DFT results

- gas-phase reaction Hf(CH2Ph)Cl3 → HfCl3 + CH2Ph: a collision-limit estimate on ωB97M-V//PBE0-D3(BJ) (remark: not checked against measurements) log10 of an upper bound on the high-pressure rate constant in s⁻¹ at 200 °C -12.3, log10 of an upper bound on the high-pressure rate constant in s⁻¹ at 300 °C -6.8, log10 of an upper bound on the high-pressure rate constant in s⁻¹ at 400 °C -2.9
- the gas-phase reaction WF2(OH)4 → WF2(OH)3 + OH: a collision-limit estimate on ωB97M-V//PBE0-D3(BJ) (remark: not checked against measurements) log10 of an upper bound on the high-pressure rate constant in s⁻¹ at 200 °C -19.3, log10 of an upper bound on the high-pressure rate constant in s⁻¹ at 300 °C -12.8, log10 of an upper bound on the high-pressure rate constant in s⁻¹ at 400 °C -8.2
- gas-phase reaction Zr(OH) → Zr + OH: a collision-limit estimate on ωB97M(2)//PBE0-D3(BJ) (remark: not checked against measurements; spin-orbit coupling is treated only roughly; a ground state's spin is unsure) log10 of an upper bound on the high-pressure rate constant in s⁻¹ at 200 °C -40.2, log10 of an upper bound on the high-pressure rate constant in s⁻¹ at 300 °C -30.4, log10 of an upper bound on the high-pressure rate constant in s⁻¹ at 400 °C -23.6
- the gas-phase reaction B(NMe2)2(OiPr) → B(NMe2)(OiPr) + NMe2: a collision-limit estimate on ωB97M(2)//PBE0-D3(BJ) (remark: not checked against measurements) log10 of an upper bound on the high-pressure rate constant in s⁻¹ at 200 °C -29.4, log10 of an upper bound on the high-pressure rate constant in s⁻¹ at 300 °C -20.7, log10 of an upper bound on the high-pressure rate constant in s⁻¹ at 400 °C -14.5
- gas-phase reaction AlMe3(OMe2) → AlMe3 + Me2O: a collision-limit estimate on ωB97M-V//PBE0-D3(BJ) (remark: not checked against measurements) log10 of an upper bound on the high-pressure rate constant in s⁻¹ at 200 °C 9.0, log10 of an upper bound on the high-pressure rate constant in s⁻¹ at 300 °C 10.5, log10 of an upper bound on the high-pressure rate constant in s⁻¹ at 400 °C 11.5
- gas-phase reaction AsCl2(OiPr) → AsCl2 + OiPr: a collision-limit estimate on CCSD(T)//PBE0-D3(BJ) (remark: not checked against measurements) log10 of an upper bound on the high-pressure rate constant in s⁻¹ at 200 °C -15.8, log10 of an upper bound on the high-pressure rate constant in s⁻¹ at 300 °C -9.5, log10 of an upper bound on the high-pressure rate constant in s⁻¹ at 400 °C -5.2
- gas-phase reaction GeI3 → GeI2 + I: a collision-limit estimate on CCSD(T)//PBE0-D3(BJ) (remark: not checked against measurements) log10 of an upper bound on the high-pressure rate constant in s⁻¹ at 200 °C 6.1, log10 of an upper bound on the high-pressure rate constant in s⁻¹ at 300 °C 7.9, log10 of an upper bound on the high-pressure rate constant in s⁻¹ at 400 °C 9.1
- the gas-phase reaction GeCl3(NHEt) → GeCl3 + NHEt: a collision-limit estimate on ωB97M(2)//PBE0-D3(BJ) (remark: not checked against measurements) log10 of an upper bound on the high-pressure rate constant in s⁻¹ at 200 °C -17.9, log10 of an upper bound on the high-pressure rate constant in s⁻¹ at 300 °C -11.4, log10 of an upper bound on the high-pressure rate constant in s⁻¹ at 400 °C -6.8
- the gas-phase reaction Pb(OtBu)4 → Pb(OtBu)3 + OtBu: a collision-limit estimate on PBE0-D3(BJ) (remark: not checked against measurements) log10 of an upper bound on the high-pressure rate constant in s⁻¹ at 200 °C 1.0, log10 of an upper bound on the high-pressure rate constant in s⁻¹ at 300 °C 4.5, log10 of an upper bound on the high-pressure rate constant in s⁻¹ at 400 °C 7.0
- gas-phase reaction SeH(NHMe) → SeH + NHMe: a collision-limit estimate on CCSD(T)//PBE0-D3(BJ) (remark: not checked against measurements) log10 of an upper bound on the high-pressure rate constant in s⁻¹ at 200 °C -6.3, log10 of an upper bound on the high-pressure rate constant in s⁻¹ at 300 °C -2.1, log10 of an upper bound on the high-pressure rate constant in s⁻¹ at 400 °C 0.8
- gas-phase reaction TaF5(OMe2) → TaF5 + Me2O: a collision-limit estimate on ωB97M(2)//PBE0-D3(BJ) (remark: not checked against measurements) log10 of an upper bound on the high-pressure rate constant in s⁻¹ at 200 °C 5.4, log10 of an upper bound on the high-pressure rate constant in s⁻¹ at 300 °C 7.5, log10 of an upper bound on the high-pressure rate constant in s⁻¹ at 400 °C 9.0
- gas-phase reaction TaF3(OH)2 → TaF2(OH)2 + F: a collision-limit estimate on r2SCAN-D4//PBE0-D3(BJ) (remark: not checked against measurements) log10 of an upper bound on the high-pressure rate constant in s⁻¹ at 200 °C -47.9, log10 of an upper bound on the high-pressure rate constant in s⁻¹ at 300 °C -36.5, log10 of an upper bound on the high-pressure rate constant in s⁻¹ at 400 °C -28.5
- gas-phase reaction Cr(PF3)6 → Cr(PF3)5 + PF3: a collision-limit estimate on ωB97M(2)//PBE0-D3(BJ) (remark: not checked against measurements) log10 of an upper bound on the high-pressure rate constant in s⁻¹ at 200 °C -3.3, log10 of an upper bound on the high-pressure rate constant in s⁻¹ at 300 °C 1.0, log10 of an upper bound on the high-pressure rate constant in s⁻¹ at 400 °C 4.1
- gas-phase reaction InH2Me → InH2 + Me: a collision-limit estimate on r2SCAN-D4//PBE0-D3(BJ) (remark: not checked against measurements) log10 of an upper bound on the high-pressure rate constant in s⁻¹ at 200 °C -9.6, log10 of an upper bound on the high-pressure rate constant in s⁻¹ at 300 °C -4.9, log10 of an upper bound on the high-pressure rate constant in s⁻¹ at 400 °C -1.6
- the gas-phase reaction Pt(CO)3(NH3) → Pt(CO)2(NH3) + CO: a collision-limit estimate on ωB97M-V//PBE0-D3(BJ) (remark: not checked against measurements) log10 of an upper bound on the high-pressure rate constant in s⁻¹ at 200 °C 11.9, log10 of an upper bound on the high-pressure rate constant in s⁻¹ at 300 °C 13.0
- gas-phase reaction Rh(C5Me5)(CO)2 → Rh(CO)2 + C5Me5: a collision-limit estimate on PBE0-D3(BJ) (remark: not checked against measurements) log10 of an upper bound on the high-pressure rate constant in s⁻¹ at 200 °C -17.0, log10 of an upper bound on the high-pressure rate constant in s⁻¹ at 300 °C -10.3, log10 of an upper bound on the high-pressure rate constant in s⁻¹ at 400 °C -5.6
- the gas-phase reaction TiI3 → TiI2 + I: a collision-limit estimate on ωB97M(2)//PBE0-D3(BJ) (remark: not checked against measurements) log10 of an upper bound on the high-pressure rate constant in s⁻¹ at 200 °C -15.0, log10 of an upper bound on the high-pressure rate constant in s⁻¹ at 300 °C -9.5, log10 of an upper bound on the high-pressure rate constant in s⁻¹ at 400 °C -5.6
- the gas-phase reaction Ti(NH2)(NMe2)3 → Ti(NH2)(NMe2)2 + NMe2: a collision-limit estimate on ωB97M(2)//PBE0-D3(BJ) (remark: not checked against measurements) log10 of an upper bound on the high-pressure rate constant in s⁻¹ at 200 °C -17.1, log10 of an upper bound on the high-pressure rate constant in s⁻¹ at 300 °C -10.7, log10 of an upper bound on the high-pressure rate constant in s⁻¹ at 400 °C -6.2
- the gas-phase reaction Zr(NMe2)3(acac) → Zr(NMe2)3 + acac, acac: acetylacetonato: a collision-limit estimate on r2SCAN-D4//PBE0-D3(BJ) (remark: not checked against measurements) log10 of an upper bound on the high-pressure rate constant in s⁻¹ at 200 °C -32.9, log10 of an upper bound on the high-pressure rate constant in s⁻¹ at 300 °C -23.5, log10 of an upper bound on the high-pressure rate constant in s⁻¹ at 400 °C -16.9
- gas-phase reaction SbMe2I → SbMe2 + I: a collision-limit estimate on CCSD(T)//PBE0-D3(BJ) (remark: not checked against measurements) log10 of an upper bound on the high-pressure rate constant in s⁻¹ at 200 °C -9.1, log10 of an upper bound on the high-pressure rate constant in s⁻¹ at 300 °C -4.8, log10 of an upper bound on the high-pressure rate constant in s⁻¹ at 400 °C -1.7
- gas-phase reaction SbMe2(hmds) → SbMe2 + hmds, hmds: bis(trimethylsilyl)amido: a collision-limit estimate on CCSD(T)//PBE0-D3(BJ) (remark: not checked against measurements) log10 of an upper bound on the high-pressure rate constant in s⁻¹ at 200 °C -11.4, log10 of an upper bound on the high-pressure rate constant in s⁻¹ at 300 °C -5.8, log10 of an upper bound on the high-pressure rate constant in s⁻¹ at 400 °C -1.9
- gas-phase reaction Pt(CO)3(SMe2) → Pt(CO)2(SMe2) + CO: a collision-limit estimate on ωB97M-V//PBE0-D3(BJ) (remark: not checked against measurements) log10 of an upper bound on the high-pressure rate constant in s⁻¹ at 200 °C 11.7, log10 of an upper bound on the high-pressure rate constant in s⁻¹ at 300 °C 12.7
- the gas-phase reaction ZrCp2Me2 → ZrCpMe2 + Cp: a collision-limit estimate on ωB97M-V//PBE0-D3(BJ) (remark: not checked against measurements) log10 of an upper bound on the high-pressure rate constant in s⁻¹ at 200 °C -25.4, log10 of an upper bound on the high-pressure rate constant in s⁻¹ at 300 °C -17.2, log10 of an upper bound on the high-pressure rate constant in s⁻¹ at 400 °C -11.4
- gas-phase reaction Hf(NH2)(NMe2)3 → Hf(NH2)(NMe2)2 + NMe2: a collision-limit estimate on PBE0-D3(BJ) (remark: not checked against measurements) log10 of an upper bound on the high-pressure rate constant in s⁻¹ at 200 °C -21.4, log10 of an upper bound on the high-pressure rate constant in s⁻¹ at 300 °C -14.3, log10 of an upper bound on the high-pressure rate constant in s⁻¹ at 400 °C -9.3